We ran PBEsol on a (10-10)-oriented surface of hexagonal diamond tin (hydrogen-terminated film, 8.0 Å thick) and found that its E_vac − E_VBM is 4.55 eV.
We ran r2SCAN on a sheet of Zr8N8Cl6IBr (remark: doubtful) and found that its E_vac − E_VBM is 6.83 eV.
When a sheet of BiSbTe3 (P21/m) (2-layer stack) is calculated with r2SCAN+rVV10, the E_vac − E_VBM is 4.92 eV.
When a (010)-oriented surface of Ga3AlAs4 (Cm) (4.0 Å thick film) is calculated with LDA, the E_vac − E_VBM is 5.78 eV.
When a (11-20)-oriented surface of NbCuO3 (R-3c) (7.7 Å thick film) is calculated with AM05, the E_vac − E_VBM is 5.44 eV.
When the (001) surface of CdBiS2Cl (Pnma) (12.5 Å film) is calculated with PBEsol, the E_vac − E_VBM is 5.12 eV.
As measured, BaS (cubic, Fm-3m) has an ionisation energy of 4.9 eV (298 K, photoelectric threshold). When a (110)-oriented surface of NaCl-type barium sulfide (9.1 Å thick film) is calculated with PBEsol+D3(BJ), the E_vac − E_VBM is 3.88 eV.
When a (10-10) film of InGaAlAs3 (about 7 Å thick (on the ordered crystal's own axes)) is calculated with PBEsol, the E_vac − E_VBM is 4.93 eV.
We ran PBE on a (110)-oriented surface of CaHF (calcium hydride fluoride) (F-43m) (5.7 Å thick film) and found that its E_vac − E_VBM is 4.62 eV.
We ran MS2 on a (11-20)-oriented surface of BAlAsBi (R3m) (7.9 Å thick film) and found that its E_vac − E_VBM is 4.84 eV.
We ran PBE+D3(BJ) on a sheet of As2Se3 (R-3m) (3 layers) and found that its E_vac − E_VBM is 5.07 eV.
When a (11-20)-oriented surface of ZnCd2Te3 (P3m1) (6.8 Å thick film) is calculated with PBE, the E_vac − E_VBM is 5.28 eV.